With r2SCAN, we obtain for the (110) surface plane of HfAs [Cmcm] (10.0 Å thick film) a surface energy per unit area of 1.60 J m-2. Calculations on the (110) surface plane of SnSSe [F-43m] (9.4 Å thick film) with r2SCAN yield a surface energy per unit area of 0.46 J m-2. With PBEsol, we obtain for the (001) surface plane of EuH₂ [Pnma] (13.8 Å thick film) a surface energy per unit area of 0.86 J m-2. Calculations on the (110) surface plane of AlMo [Fd-3m] (4.4 Å thick film) with r2SCAN yield a surface energy per unit area of 2.24 J m-2.